First-principles data

A-La2O3, Mn_La, charge -1, spin 5/2, about C3v symmetry, nucleus: La with 7 O at 2.33 to 2.79 Å, 3.42 Å from the atom with the most spin, mean of 3 alike; hybrid DFT (HSE06) (remark: hardly checked against measurements for such a metal; the isotropic part lacks core polarization); principal ¹³⁹La hyperfine coupling of smallest magnitude 1.10 MHz; ¹³⁹La A-tensor principal component (intermediate in magnitude) 1.11 MHz; ¹³⁹La A-tensor principal component (largest in magnitude) 1.83 MHz